Calculated properties

r2SCAN meta-GGA gives a nearest-neighbor Sn_{Si}–Te_{Si} pair in diamond cubic silicon an E_bind (Sn_{Si}⁰ + Te_{Si}²⁺ ⇌ (Sn_{Si}–Te_{Si})²⁺, energy cost of separating the pair) of 0.18 eV, an E_bind (Sn_{Si}⁰ + Te_{Si}¹⁺ ⇌ (Sn_{Si}–Te_{Si})¹⁺, energy cost of separating the pair) of 0.14 eV and an E_bind (Sn_{Si}⁰ + Te_{Si}⁰ ⇌ (Sn_{Si}–Te_{Si})⁰, energy cost of separating the pair) of 0.12 eV.

r2SCAN+rVV10 gives CdI2-type titanium ditelluride(0001) (terminated by Te over Ti) a cleavage energy of 23.4 meV Å⁻² and a directionally averaged tensile surface stress of 0.2 N/m.

r2SCAN meta-GGA gives the (110) surface of Y11Ni4In9 (Cmmm) (ending in Y over YIn and, on the other side, ending in YIn over YIn and In) an average surface energy of 1.09 J/m2 and a mean tensile surface stress τ (in-plane average) of 0.9 N/m.

r2SCAN+rVV10 with HSE06 band edges gives the Te_{Ge} defect in monoclinic Y4GeTe4 (C2/m, #12) (growth conditions most conducive to defect formation) (remark: further charges may be stable; Its formation energy is below zero at every Fermi level, so either the crystal takes up this defect in bulk, or a competing phase that would limit it isn't listed) a formation energy ΔE_f with the Fermi level at the center of the bandgap of -0.53 eV.

r2SCAN meta-GGA gives Ba2Ru7O18 (P-1) an E above hull of 0.0 meV per atom, an E_coh of 5.19 eV per atom and a mass per unit volume of 6.46 g cm⁻³.

r2SCAN with HSE06 band edges gives the N_{O} defect in rhombohedral ordered Hg0.5Cd0.5O (R-3m, #166) (in equilibrium with the competing phases the host would decompose into) a formation energy ΔE_f with the Fermi level at the center of the bandgap of 4.25 eV.

DD-RSH-CAM predicts that the Nb_{Si} defect in rhombohedral Si5O(PO4)6 (silicon oxide phosphate) (R-3, #148) (Wyckoff position 6c at (0, 0, 0.18)) has a (1+/0) level relative to the valence band maximum of 5.30 eV, a (1+/0) level's depth below the conduction band minimum of 5.62 eV, a (0/1−) level relative to the valence band maximum of 7.39 eV, a (0/1−) level's depth below the conduction band minimum of 3.52 eV, a (1−/3−) level relative to the valence band maximum of 8.67 eV and a (1−/3−) level's depth below the conduction band minimum of 2.24 eV.

r2SCAN+U predicts that the (110) surface of MnSiO3 (Pbcn) (ending in O over Mn) has a change in distance of the outermost O atoms from the slab midplane on relaxation of -0.01 angstrom.

r2SCAN meta-GGA gives pyrite-type nickel disulfide a formation enthalpy of -0.43 eV per atom. Experimentally, it has a formation enthalpy of -131.4 kJ/mol (298 K).

r2SCAN with HSE06 band edges predicts that the H_{i} defect in tetragonal La4Si2O7S3 (I4_1/amd, #141) (growth conditions most conducive to defect formation) has a formation energy ΔE_f with the Fermi level at the center of the bandgap of 1.10 eV.

r2SCAN meta-GGA predicts that a chemically disordered alloy of Zr5Ge0.75Ga2.25 (P6_3/mcm, #193) has a mean magnitude of m_s(Zr) inside atomic spheres of 0.07 μB.

HSE06 hybrid DFT gives trigonal Sn2Sb2Se5 (P-3m1, #164) a computed bandgap in the monolayer limit of 0.51 eV.

r2SCAN+U predicts that monoclinic Co(BF4)F(001) (C2/c, #15) (terminated by half a layer of Co over F) has a magnetic moment within the atomic spheres of the uppermost Co atoms of 2.55 μB.

HSE06 hybrid DFT predicts that the Cl_{O} defect in orthorhombic praseodymium borate (Wyckoff position 4c at (0.1, 0.25, 0.57)) (remark: 4f levels left out) has a (1+/1−) level relative to the valence band maximum of 4.40 eV and a (1+/1−) level's depth below the conduction band minimum of 1.94 eV.

HSE06 hybrid DFT gives interstitial O in SrCa(CO3)2 (Pmc21) (remark: further charges may be stable) a (1+/0) level relative to the valence band maximum of 0.51 eV, a (1+/0) level's depth below the conduction band minimum of 6.27 eV, a (0/2−) level relative to the valence band maximum of 2.68 eV and a (0/2−) level's depth below the conduction band minimum of 4.10 eV.

r2SCAN meta-GGA predicts that cubic Pb2MgTeO6(111) (Fm-3m, #225) (terminated by half a layer of Mg over PbO3, from the bulk band edges) has a valence band maximum below the vacuum level of 5.45 eV.

r2SCAN meta-GGA gives monoclinic cobalt monogermanide(510) (terminated by Ge over Ge and 4 Co) an electron work function of 4.80 eV.

HSE06 hybrid DFT gives the Zn_{Cu} defect in nowackiite (Cu6Zn3As4S12) (Wyck. 9b, frac. coords. 0.04 0.59 0) a (1+/1−) level relative to the valence band maximum of 1.01 eV and a (1+/1−) level's depth below the conduction band minimum of 0.62 eV.

r2SCAN meta-GGA predicts that a (010)-oriented surface of orthorhombic Y4Ni3Al intermetallic (Pmm2, #25) (terminated by Y2NiAl over Y2Ni2) has an electron work function of 3.56 eV.

r2SCAN+rVV10 with HSE06 band edges predicts that the S_{Bi} defect in tetragonal Bi2OS2 (P4/nmm, #129) (Wyckoff position 2c at (0.25, 0.25, 0.63)) has a number of unpaired electrons (q = +1) of 0.00, a number of unpaired electrons (q = 0) of 1 and a number of unpaired electrons (q = -1) of 0.00.

r2SCAN meta-GGA gives a (01-12)-oriented surface of rhombohedral Rb2PbCr2O8 (rubidium lead chromium oxide) (R-3m, #166) (terminated by O over Rb, from the bulk band edges) a conduction band minimum below the vacuum level of 3.59 eV.

r2SCAN with HSE06 band edges gives the Se_{i} defect in tetragonal Cd2OSe (I-42d, #122) (remark: further charges may be stable) a zero-phonon line (ZPL) for hole capture at q = 0 of 0.65 eV, a lattice reorganization energy λ (h⁺ capture, initial q = 0) of 0.32 eV, an average phonon energy for hole capture in charge state 0 of 31 meV, a lower-bound estimate of the Huang–Rhys parameter S for hole trapping in charge state 0 of 10.4, a classical hole capture barrier from the configuration coordinate diagram (initial charge 0) of 0.09 eV and a PL band maximum ħω_max for radiative capture of a VBM hole in charge state 0 of 0.33 eV.

r2SCAN meta-GGA gives a (0001)-oriented surface of trigonal Ba3CdTa2O9 (barium cadmium tantalate) (P-3m1, #164) (terminated by half a layer of Cd over Ba) a computed band gap at the surface of 1.73 eV.

r2SCAN meta-GGA predicts that carbon interstitial migration in β-gallium(III) oxide (4+ charge state) (remark: this method missed its lab check) has a migration barrier along [0 1 0] of 1.43 eV.

r2SCAN with HSE06 band edges gives the Al_{Ti} defect in orthorhombic Ba4Ti3O10 (barium titanium oxide) (Fmm2, #42) (Wyckoff position 8c at (0, 0.14, 0.49)) an E_ZPL (electron capture, initial charge 0) of 2.97 eV, a Franck–Condon shift for electron capture at charge 0 of 1.12 eV, an average phonon energy ⟨ħω⟩ for electron trapping at a defect of charge 0 of 54 meV, a lower bound on the Huang–Rhys factor S for electron capture in charge state 0 of 20.7, a classical barrier for nonradiative electron capture in the 0 charge state of 0.77 eV and an emission peak energy for radiative electron capture in charge state 0 of 1.85 eV.

r2SCAN meta-GGA predicts that C14 Laves phase SmRu2(0001) (terminated by half a layer of Ru over Sm) has a change in distance of the outermost Ru atoms from the slab midplane on relaxation of -0.49 angstrom.

r2SCAN with HSE06 band edges predicts that the Sb_{Te} defect in monoclinic V2Te2O9 (P2_1/c, #14) (Wyckoff 4e, x = 0.46, y = 0.22, z = 0.56) has a (1+/1−) level relative to the valence band maximum of 1.18 eV and a (1+/1−) level's depth below the conduction band minimum of 2.05 eV.

r2SCAN meta-GGA predicts that an isolated Co solute atom in Ti5Al2C3 MAX phase (remark: it replaces Al; with a chemical potential of -0.78 eV for the replaced atom) has an enthalpy of dissolution of the solute from its elemental form of 1.10 eV.

HSE06 hybrid DFT predicts that olivine NaYGeO4(010) (terminated by half a layer of Na over O, from the bulk band edges) has a conduction band minimum below the vacuum level of 1.71 eV.

r2SCAN meta-GGA gives a (10-12)-oriented surface of hexagonal SrCuAs (strontium copper arsenide) (P6_3/mmc, #194) (terminated by CuAs over 2 Sr, from the bulk band edges) a valence band maximum below the vacuum level of 2.90 eV.

r2SCAN meta-GGA predicts that a (001)-oriented surface of tetragonal Ni2MnGa intermetallic (I4/mmm, #139) (terminated by MnGa over 2 Ni) has an electron work function of 4.12 eV.

r2SCAN meta-GGA predicts that the (010) surface of TiTa3B4 (Pmm2) (ending in TiTaB2 over Ta2B2) has an electron work function of 4.05 eV.